Computed values

According to DFT-r2SCAN, Rb2PtClF3 in Amm2 has a 2p orbital population per F atom (occupied states) of 5.7 and a centre of gravity of the occupied F 2p states with respect to the top of the valence band of -4.38 eV. According to DFT-r2SCAN, MnPdSi in Pnma has a 3d orbital population per Mn atom (occupied states) of 5.7, a DOS-weighted average of E − E_F over occupied Mn 3d states of -2.97 eV, a 4d orbital population per Pd atom (occupied states) of 9.3, a DOS-weighted average of E − E_F over occupied Pd 4d states of -4.51 eV, a 3p orbital population per Si atom (occupied states) of 3.2 and a DOS-weighted average of E − E_F over occupied Si 3p states of -4.15 eV. According to DFT-r2SCAN, Ta15Nb in Cmmm has a 5d orbital population per Ta atom (occupied states) of 4.0, a DOS-weighted average of E − E_F over occupied Ta 5d states of -1.71 eV, a 4d orbital population per Nb atom (occupied states) of 4.4 and a DOS-weighted average of E − E_F over occupied Nb 4d states of -1.68 eV. According to DFT-r2SCAN, CaLaAl3O7 in P2_1 has a 5d orbital population per La atom (occupied states) of 1.1, a centre of gravity of the occupied La 5d states with respect to the top of the valence band of -2.12 eV, a 4f orbital population per La atom (occupied states) of 0.2, a centre of gravity of the occupied La 4f states with respect to the top of the valence band of -1.29 eV, a 3p orbital population per Al atom (occupied states) of 0.7 and a centre of gravity of the occupied Al 3p states with respect to the top of the valence band of -2.83 eV.